DFT results

transformation of H2O2 plus SnH3(SiH3) into H2O plus SnH3(OSiH3) under aqueous conditions, 1 M in pure H2O, no dissociation, no explicit solvent waters by ωB97M-V/C-PCM//B3LYP-D4 (remark: checked against only a few measurements) => Gibbs energy of reaction at 25 °C -414.0 kJ/mol
transformation of HF plus Si(OH)2(NH2)2 into NH3 plus SiF(OH)2(NH2) under aqueous conditions, 1 M in pure H2O, no dissociation, no explicit solvent waters by r²SCAN-D4/SMD//B3LYP-D4 (remark: checked against only a few measurements; the continuum hydrates HF too weakly) => Gibbs energy of reaction at 25 °C -90.5 kJ/mol
transformation of HF plus Si(OH)3(NHSiH3) into SiH3(NH2) plus SiF(OH)3 under aqueous conditions, 1 M in pure H2O, no dissociation, no explicit solvent waters by LC-ωPBE-D3(BJ)/SMD//B3LYP-D4 (remark: checked against only a few measurements; the continuum hydrates HF too weakly) => Gibbs energy of reaction at 25 °C -66.6 kJ/mol
transformation of SiF2(SiH3)2 plus NH3 into SiF2(NH2)(SiH3) plus SiH4 under aqueous conditions, 1 M in pure H2O, no dissociation, no explicit solvent waters by PBE0-D3(BJ)/SMD//B3LYP-D4 (remark: checked against only a few measurements) => Gibbs energy of reaction at 25 °C -76.0 kJ/mol
transformation of HF plus SiF(OH)2(SiH3) into SiF2(OH)2 plus SiH4 under aqueous conditions, 1 M in pure H2O, no dissociation, no explicit solvent waters by PBE0-D3(BJ)/SMD//B3LYP-D4 (remark: checked against only a few measurements; the continuum hydrates HF too weakly) => Gibbs energy of reaction at 25 °C -136.9 kJ/mol
aqueous reaction CH3COOH + Ga(OH)2(NHGa(OH)2(H2O))(H2O) → Ga(OH)2(OC(O)(CH3))(H2O) + Ga(OH)2(NH2)(H2O), 1 M in pure H2O, no dissociation, no explicit solvent waters by ωB97M-V/SMD//B3LYP-D4 (remark: checked against only a few measurements) => Gibbs energy of reaction at 25 °C -27.1 kJ/mol, electronic energy of reaction -13.8 kJ/mol
the aqueous reaction Si(OH)(CH3)(OSiH3)2 + H2O → CH4 + Si(OH)2(OSiH3)2, undissociated molecules at 1 mol/L in pure water, no explicit solvent by ωB97M-V/SMD//B3LYP-D4 (remark: checked against only a few measurements) => Gibbs energy of reaction at 25 °C -96.2 kJ/mol, electronic energy of reaction -86.4 kJ/mol
transformation of H2O2 plus GeH(OH)(SiH3)2 into H2O plus GeH(OH)(SiH3)(OSiH3) under aqueous conditions, 1 M in pure H2O, no dissociation, no explicit solvent waters by r²SCAN-D4/SMD//B3LYP-D4 (remark: checked against only a few measurements) => Gibbs energy of reaction at 25 °C -437.4 kJ/mol
transformation of HF plus SiH(OH)(AsH2)(SiH3) into SiF(OH)(AsH2)(SiH3) plus H2 under aqueous conditions, 1 M in pure H2O, no dissociation, no explicit solvent waters by DLPNO-CCSD(T)/CBS//B3LYP-D4 plus ωB97M-V/SMD solvation (remark: checked against only a few measurements; the continuum hydrates HF too weakly) => Gibbs energy of reaction at 25 °C -110.7 kJ/mol
aqueous reaction H3PO4 + In(OH)2(NHIn(OH)2(H2O))(H2O) → P(O)(OH)2(OIn(OH)2(H2O)) + In(OH)2(NH2)(H2O), 1 M in pure H2O, no dissociation, no explicit solvent waters by r²SCAN-D4/SMD//B3LYP-D4 (remark: checked against only a few measurements) => Gibbs energy of reaction at 25 °C -48.0 kJ/mol
aqueous reaction Si(OH)3(CH=CH2) + HF → CH2(=CH2) + SiF(OH)3, 1 M in pure H2O, no dissociation, no explicit solvent waters by ωB97M-V/C-PCM//B3LYP-D4 (remark: checked against only a few measurements) => Gibbs energy of reaction at 25 °C -141.1 kJ/mol
aqueous reaction HOOCCOOH + Zn(OH)(OIn(OH)2(H2O))(H2O)2 → Zn(OH)(OC(O)(C(O)(OH)))(H2O)2 + In(OH)3(H2O), 1 M in pure H2O, no dissociation, no explicit solvent waters by ωB97M-V/SMD//B3LYP-D4 (remark: checked against only a few measurements) => Gibbs energy of reaction at 25 °C -12.9 kJ/mol, electronic energy of reaction 3.9 kJ/mol
solution-phase reaction H2O + Ga(OH)2(OGaF2(H2O))(H2O) → GaF2(OH)(H2O) + Ga(OH)3(H2O) (H2O solvent), 1 M in pure H2O, no dissociation, no explicit solvent waters by PBE0-D3(BJ)/SMD//B3LYP-D4 (remark: checked against only a few measurements) => Gibbs energy of reaction at 25 °C 41.1 kJ/mol
solution reaction HF + Zr(OH)3(NHZr(OH)3) → Zr(OH)3(NH2) + ZrF(OH)3 (solvent: water), 1 M in pure H2O, no dissociation, no explicit solvent waters by LC-ωPBE-D3(BJ)/SMD//B3LYP-D4 (remark: checked against only a few measurements; the continuum hydrates HF too weakly) => Gibbs energy of reaction at 25 °C -132.1 kJ/mol
aqueous-phase process H3PO4 + Si(OH)2(NHSiH3)2 → SiH3(NH2) + Si(OH)2(NHSiH3)(OP(O)(OH)2), 1 M in pure H2O, no dissociation, no explicit solvent waters by ωB97M-V/SMD//B3LYP-D4 (remark: checked against only a few measurements) => Gibbs energy of reaction at 25 °C -31.6 kJ/mol, electronic energy of reaction -40.6 kJ/mol
transformation of H2O plus Ge(OH)2(SiH3)2 into Ge(OH)3(SiH3) plus SiH4 under aqueous conditions, 1 M in pure H2O, no dissociation, no explicit solvent waters by PBE0-D3(BJ)/SMD//B3LYP-D4 (remark: checked against only a few measurements) => Gibbs energy of reaction at 25 °C -27.2 kJ/mol
the aqueous reaction SiF3(CH3) + S(O)2(OH)(OOH) → SiF3(OCH3) + H2SO4, undissociated molecules at 1 mol/L in pure water, no explicit solvent by PBE0-D3(BJ)/SMD//B3LYP-D4 (remark: checked against only a few measurements) => Gibbs energy of reaction at 25 °C -322.3 kJ/mol
solution reaction HBr + Ti(OH)3(OTi(OH)3) → TiBr(OH)3 + Ti(OH)4 (solvent: water), 1 M in pure H2O, no dissociation, no explicit solvent waters by ωB97M-V/C-PCM//B3LYP-D4 (remark: checked against only a few measurements) => Gibbs energy of reaction at 25 °C -20.4 kJ/mol
the aqueous reaction H2O + Si(OH)3(OHfF3) → Si(OH)4 + HfF3(OH), undissociated molecules at 1 mol/L in pure water, no explicit solvent by PBE0-D3(BJ)/SMD//B3LYP-D4 (remark: checked against only a few measurements) => Gibbs energy of reaction at 25 °C 5.1 kJ/mol
transformation of HBr plus Ga(OH)2(AsH2)(H2O) into AsH3 plus GaBr(OH)2(H2O) under aqueous conditions, 1 M in pure H2O, no dissociation, no explicit solvent waters by ωB97M-V/SMD//B3LYP-D4 (remark: checked against only a few measurements) => Gibbs energy of reaction at 25 °C -75.8 kJ/mol, electronic energy of reaction -77.6 kJ/mol
transformation of CH3C(O)OOH plus GeHF(SiH3)2 into CH3COOH plus GeHF(SiH3)(OSiH3) under aqueous conditions, 1 M in pure H2O, no dissociation, no explicit solvent waters by DLPNO-CCSD(T)/CBS//B3LYP-D4 plus ωB97M-V/SMD solvation (remark: checked against only a few measurements) => Gibbs energy of reaction at 25 °C -452.4 kJ/mol
reaction H3PO4 + SiF(OH)(OSiH3)2 → SiF(OH)(OSiH3)(OP(O)(OH)2) + SiH3(OH) in aqueous solution, 1 M in pure H2O, no dissociation, no explicit solvent waters by PBE0-D3(BJ)/SMD//B3LYP-D4 (remark: checked against only a few measurements) => Gibbs energy of reaction at 25 °C 15.1 kJ/mol
transformation of Si(OH)2(CH3)(OSiH3) plus NH3 into Si(OH)2(CH3)(NH2) plus SiH3(OH) under aqueous conditions, 1 M in pure H2O, no dissociation, no explicit solvent waters by ωB97M-V/C-PCM//B3LYP-D4 (remark: checked against only a few measurements) => Gibbs energy of reaction at 25 °C 60.2 kJ/mol
transformation of HCl plus Si(OH)3(OHfF3) into Si(OH)4 plus HfF3Cl under aqueous conditions, 1 M in pure H2O, no dissociation, no explicit solvent waters by r²SCAN-D4/SMD//B3LYP-D4 (remark: checked against only a few measurements) => Gibbs energy of reaction at 25 °C -13.0 kJ/mol